{"compound": "tetragonal MnFe₂Ni₂", "space_group": "I4mm, #107", "method": "vdW-DF2", "density of states within about 0.4 eV of the Fermi energy [states/eV per atom]": 1.331, "spin polarization near the Fermi level [%]": 2.17, "largest local magnetic moment (spin contribution) [Bohr magnetons]": 2.402}
{"compound": "tetragonal PtCuAl₄", "space_group": "I422, #97", "system": "neutral aluminum-on-copper antisite (AlCu), 24-atom supercell", "method": "DFT (PBEsol)", "density of states within about 0.4 eV of the Fermi energy [states/eV per atom]": 0.360}
{"compound": "tetragonal NaAlGe", "space_group": "P4/nmm, #129", "system": "sodium-site hafnium (HfNa), dopant: Hf, 12.5%", "method": "DFT (PBE)", "density of states within about 0.4 eV of the Fermi energy [states/eV per atom]": 0.320}
{"compound": "GeSiCSn", "space_group": "P63mc", "system": "Ga substituting for Ge, 1 in 8", "method": "DFT (r2SCAN)", "density of states within about 0.4 eV of the Fermi energy [states/eV per atom]": 0.085}
{"compound": "Pt5Au3", "space_group": "I4/mmm", "system": "Pd substituting for Au (next to 4 Au and 8 Pt), 1 in 12", "method": "DFT (PBE)", "density of states within about 0.4 eV of the Fermi energy [states/eV per atom]": 0.981}
{"compound": "hexagonal YGa₂", "space_group": "P6/mmm, #191", "system": "neutral gallium monovacancy (VGa), 24-atom supercell", "method": "RPBE", "density of states within about 0.4 eV of the Fermi energy [states/eV per atom]": 0.508}
{"compound": "ruthenium", "method": "DFT (PBEsol)", "density of states within about 0.4 eV of the Fermi energy [states/eV per atom]": 0.807}
{"compound": "tetragonal Ir₅Sn₇", "space_group": "I4mm, #107", "method": "DFT-LDA", "remark": "doubtful", "density of states within about 0.4 eV of the Fermi energy [states/eV per atom]": 0.380}
{"compound": "tantalum diselenide", "system": "tantalum-site antimony (SbTa) in a sheet, dopant: Sb, 25%", "method": "DFT (PBEsol)", "remark": "doubtful", "density of states within about 0.4 eV of the Fermi energy [states/eV per atom]": 0.457}
{"compound": "molybdenum ditelluride", "system": "2D form", "method": "DFT (PBE)", "density of states within about 0.4 eV of the Fermi energy [states/eV per atom]": 0.302}
{"compound": "rhombohedral RuRh", "space_group": "R3̄m, #166", "system": "neutral interstitial oxygen (Oᵢ), 32-atom supercell", "method": "TPSS", "density of states within about 0.4 eV of the Fermi energy [states/eV per atom]": 1.152}
{"compound": "orthorhombic Ag₁₁CuSn₄", "space_group": "Fmm2, #42", "method": "optB86b-vdW", "density of states within about 0.4 eV of the Fermi energy [states/eV per atom]": 0.278}
{"compound": "hexagonal ordered Ta₀.₅Nb₀.₅C", "space_group": "P6̄m2, #187", "method": "DFT (PBE)", "density of states within about 0.4 eV of the Fermi energy [states/eV per atom]": 0.758}
{"compound": "tetragonal RuIrO₄", "space_group": "P4̄2₁m, #113", "method": "TPSS", "density of states within about 0.4 eV of the Fermi energy [states/eV per atom]": 0.473}
{"compound": "hexagonal ZrWN₂", "space_group": "P6̄, #174", "system": "zirconium-site bismuth (BiZr) (3-fold site), dopant: Bi, 16.7%", "method": "DFT (r2SCAN)", "density of states within about 0.4 eV of the Fermi energy [states/eV per atom]": 0.190}
{"compound": "trigonal HfZrTiN₃", "space_group": "P3m1, #156", "system": "nitrogen-site phosphorus (PN) (next to 3 Hf and 3 Zr), dopant: P, 8.33%", "method": "DFT (PBEsol)", "density of states within about 0.4 eV of the Fermi energy [states/eV per atom]": 0.354}